With DFT (r2SCAN), we obtain for O_C substitutional defect at a 30° Shockley partial with C core in SiC in F-43m, No. 216 (Burgers vector 1/6⟨112⟩, line along ⟨110⟩, glide plane (111), core structure: glide set, with its core atoms paired along the line, one defect per 12.3 Å of line) (remark: not checked against measurements) a transition level above the bulk valence band (+1/0, at the core) of 0.99 eV, a transition level above the bulk valence band (+2/+1, in the bulk) of 1.43 eV and a transition level above the bulk valence band (+1/0, in the bulk) of 1.69 eV.